| Crystal | Case | Functional | ECN(Si) | Average bond distance of Si to its bonded neighbors [angstrom] | ECN(Zr) | Average bond distance of Zr to its bonded neighbors [angstrom] | ECN(O) | Average bond distance of O to its bonded neighbors [angstrom] |
|---|---|---|---|---|---|---|---|---|
| Si-doped o-ZrO2 (Pca2₁) at 6.25% of the cation sites, with the dopants layered in successive adjacent cation planes perpendicular to b | Zr30Si2O64 cell at its equilibrium lattice parameters | r2SCAN+rVV10 | 4.7 | 1.743 | 6.5 | 2.135 | 3.1 | 2.085 |